Pt7 Si4 Y3 (space group C2/m) by DFT (r2SCAN) → occupation n_4d per Y atom 2.2, barycentre of the filled part of the Y 4d band referenced to the Fermi energy -3.37 eV, occupation n_5d per Pt atom 9.0, barycentre of the filled part of the Pt 5d band referenced to the Fermi energy -4.08 eV, occupation n_3p per Si atom 2.9, barycentre of the filled part of the Si 3p band referenced to the Fermi energy -4.36 eV
C2 Ta2 Zr1 (space group Immm) by DFT (r2SCAN) → occupation n_4d per Zr atom 3.0, barycentre of the filled part of the Zr 4d band referenced to the Fermi energy -2.86 eV, occupation n_5d per Ta atom 3.8, barycentre of the filled part of the Ta 5d band referenced to the Fermi energy -3.40 eV, occupation n_2p per C atom 3.3, barycentre of the filled part of the C 2p band referenced to the Fermi energy -4.33 eV
Al2 Po4 Sr1 (space group Cccm) by r2SCAN+rVV10 → occupation n_3p per Al atom 1.8, centre of gravity of the occupied Al 3p states with respect to the top of the valence band -4.46 eV, occupation n_6p per Po atom 4.6, centre of gravity of the occupied Po 6p states with respect to the top of the valence band -2.02 eV
C₁₇H₁₈N₂O (space group P1̄) by r2SCAN+rVV10 → occupation n_2p per C atom 2.8, centre of gravity of the occupied C 2p states with respect to the top of the valence band -5.01 eV, occupation n_1s per H atom 0.7, centre of gravity of the occupied H 1s states with respect to the top of the valence band -5.30 eV, occupation n_2p per O atom 4.6, centre of gravity of the occupied O 2p states with respect to the top of the valence band -3.86 eV
Au1 V1 (space group C2/m) by DFT (r2SCAN) → occupation n_3d per V atom 3.9, barycentre of the filled part of the V 3d band referenced to the Fermi energy -1.82 eV, occupation n_5d per Au atom 9.7, barycentre of the filled part of the Au 5d band referenced to the Fermi energy -5.05 eV
As2 O6 Pb1 (space group P6₃/mcm) by DFT (r2SCAN) → occupation n_4p per As atom 1.2, centre of gravity of the occupied As 4p states with respect to the top of the valence band -6.02 eV, occupation n_2p per O atom 4.9, centre of gravity of the occupied O 2p states with respect to the top of the valence band -3.32 eV
Sm(NH₂SO₃)₃·2H₂O (space group P1̄) by r2SCAN+rVV10 → occupation n_5d per Sm atom 1.1, centre of gravity of the occupied Sm 5d states with respect to the top of the valence band -4.19 eV, occupation n_2p per N atom 4.2, centre of gravity of the occupied N 2p states with respect to the top of the valence band -4.16 eV, occupation n_1s per H atom 0.4, centre of gravity of the occupied H 1s states with respect to the top of the valence band -6.52 eV
Cu2 Pu1 Se4 Tl2 (space group C2/m) by r2SCAN+rVV10 → occupation n_5f per Pu atom 5.2, barycentre of the filled part of the Pu 5f band referenced to the Fermi energy -1.56 eV, occupation n_4p per Se atom 4.5, barycentre of the filled part of the Se 4p band referenced to the Fermi energy -3.00 eV
Ca2 Pt9 Sr1 (space group R3̄m) by DFT (r2SCAN) → occupation n_5d per Pt atom 9.1, barycentre of the filled part of the Pt 5d band referenced to the Fermi energy -3.24 eV
Br2 Cl4 Se1 Tl2 (space group I4/m) by r2SCAN+rVV10 → occupation n_6s per Tl atom 2.0, centre of gravity of the occupied Tl 6s states with respect to the top of the valence band -3.06 eV, occupation n_6p per Tl atom 0.7, occupation n_4p per Se atom 3.1, occupation n_4p per Br atom 5.2, centre of gravity of the occupied Br 4p states with respect to the top of the valence band -1.47 eV
Ga3 Ir2 Ru1 (space group Cmmm) by DFT (r2SCAN) → occupation n_4d per Ru atom 7.5, barycentre of the filled part of the Ru 4d band referenced to the Fermi energy -2.31 eV, occupation n_5d per Ir atom 8.1, barycentre of the filled part of the Ir 5d band referenced to the Fermi energy -3.20 eV, occupation n_4s per Ga atom 1.0, barycentre of the filled part of the Ga 4s band referenced to the Fermi energy -8.16 eV
Br6 Pb2 Sr1 (space group C2/m) by r2SCAN+rVV10 → occupation n_6s per Pb atom 2.0, centre of gravity of the occupied Pb 6s states with respect to the top of the valence band -6.15 eV, occupation n_6p per Pb atom 1.4, occupation n_4p per Br atom 5.5, centre of gravity of the occupied Br 4p states with respect to the top of the valence band -1.38 eV
Ba3Au2Sn7 (space group Cmmm) by DFT (r2SCAN) → occupation n_5p per Sn atom 2.9, barycentre of the filled part of the Sn 5p band referenced to the Fermi energy -2.40 eV
Ag2PdRuF8 (space group P-1) by DFT (r2SCAN) → occupation n_4d per Ag atom 9.9, centre of gravity of the occupied Ag 4d states with respect to the top of the valence band -1.18 eV, occupation n_4d per Pd atom 8.5, centre of gravity of the occupied Pd 4d states with respect to the top of the valence band -1.35 eV, occupation n_4d per Ru atom 5.6, centre of gravity of the occupied Ru 4d states with respect to the top of the valence band -3.82 eV
C₁₆H₂₈N₂O₁₆S₂ (space group P1̄) by r2SCAN+rVV10 → occupation n_2p per N atom 3.9, centre of gravity of the occupied N 2p states with respect to the top of the valence band -7.49 eV, occupation n_3p per S atom 1.5, centre of gravity of the occupied S 3p states with respect to the top of the valence band -6.99 eV
As6 Ba1 Pt4 (space group C2/c) by DFT (r2SCAN) → occupation n_5p per Ba atom 6.0, centre of gravity of the occupied Ba 5p states with respect to the top of the valence band -13.26 eV, occupation n_5d per Pt atom 8.9, centre of gravity of the occupied Pt 5d states with respect to the top of the valence band -3.54 eV, occupation n_4s per As atom 1.7, centre of gravity of the occupied As 4s states with respect to the top of the valence band -11.23 eV
Cl1 Cs1 Eu1 I2 (space group P4/mbm) by r2SCAN+rVV10 → occupation n_5p per Cs atom 6.0, centre of gravity of the occupied Cs 5p states with respect to the top of the valence band -10.47 eV, occupation n_5d per Eu atom 1.3, occupation n_4f per Eu atom 7.0, centre of gravity of the occupied Eu 4f states with respect to the top of the valence band -0.13 eV, occupation n_5p per I atom 5.4
La2Mg4CoCu (space group Amm2) by DFT (r2SCAN) → occupation n_5d per La atom 2.9, barycentre of the filled part of the La 5d band referenced to the Fermi energy -1.65 eV, occupation n_4f per La atom 0.2, barycentre of the filled part of the La 4f band referenced to the Fermi energy -1.20 eV, occupation n_3d per Co atom 8.1, barycentre of the filled part of the Co 3d band referenced to the Fermi energy -1.51 eV
Ba2 Ni1 O6 Rh1 (space group Fm3̄m) by r2SCAN+U → occupation n_5p per Ba atom 5.9, centre of gravity of the occupied Ba 5p states with respect to the top of the valence band -10.27 eV, occupation n_3d per Ni atom 8.1, centre of gravity of the occupied Ni 3d states with respect to the top of the valence band -3.28 eV, occupation n_4d per Rh atom 6.5, centre of gravity of the occupied Rh 4d states with respect to the top of the valence band -4.71 eV
Ca1 Ni2 Sn1 (space group P6₃/mmc) by DFT (r2SCAN) → occupation n_3d per Ni atom 9.0, barycentre of the filled part of the Ni 3d band referenced to the Fermi energy -1.65 eV, occupation n_5s per Sn atom 1.5, barycentre of the filled part of the Sn 5s band referenced to the Fermi energy -8.22 eV, occupation n_5p per Sn atom 3.5, barycentre of the filled part of the Sn 5p band referenced to the Fermi energy -3.18 eV
Ga1 Nb1 Ni1 Rh1 (space group I4̄m2) by DFT (r2SCAN) → occupation n_4d per Nb atom 4.2, barycentre of the filled part of the Nb 4d band referenced to the Fermi energy -3.13 eV, occupation n_3d per Ni atom 8.8, barycentre of the filled part of the Ni 3d band referenced to the Fermi energy -2.41 eV, occupation n_4d per Rh atom 8.2, barycentre of the filled part of the Rh 4d band referenced to the Fermi energy -3.36 eV
As1 Rh4 Sb3 (space group Pm) by DFT (r2SCAN) → occupation n_4d per Rh atom 8.4, barycentre of the filled part of the Rh 4d band referenced to the Fermi energy -3.07 eV, occupation n_5s per Sb atom 1.6, barycentre of the filled part of the Sb 5s band referenced to the Fermi energy -10.47 eV, occupation n_5p per Sb atom 3.1, barycentre of the filled part of the Sb 5p band referenced to the Fermi energy -4.49 eV
Ag2 La2 Ni15 (space group R3̄m) by DFT (r2SCAN) → occupation n_5d per La atom 2.5, barycentre of the filled part of the La 5d band referenced to the Fermi energy -2.88 eV, occupation n_4f per La atom 0.2, barycentre of the filled part of the La 4f band referenced to the Fermi energy -1.86 eV, occupation n_3d per Ni atom 8.8, barycentre of the filled part of the Ni 3d band referenced to the Fermi energy -1.89 eV
Ge4 Ir4 Sr3 (space group Immm) by DFT (r2SCAN) → occupation n_5d per Ir atom 8.3, barycentre of the filled part of the Ir 5d band referenced to the Fermi energy -2.58 eV, occupation n_4s per Ge atom 1.5, barycentre of the filled part of the Ge 4s band referenced to the Fermi energy -9.12 eV, occupation n_4p per Ge atom 3.0, barycentre of the filled part of the Ge 4p band referenced to the Fermi energy -3.43 eV